Calculated properties

Calculations on V4GaGe [P4/mmm] with GGA-PBEsol yield a compression modulus of 184 GPa.